| Formula | System | Functional | Remark | Excess energy over the rutile-type (P42/mnm) bulk crystal [meV per cation] | Energy of the parent bulk crystal relative to bulk rutile (P42/mnm) [meV per cation] |
|---|---|---|---|---|---|
| unsupported (110) thin film of I41/amd anatase TiO2 with a thickness of 6 metal-atom layers | clean surface | HSE06 on r2SCAN+rVV10 geometries | not checked against measurements; these methods wrongly put other TiO2 phases below rutile | 528.1 | -91.7 |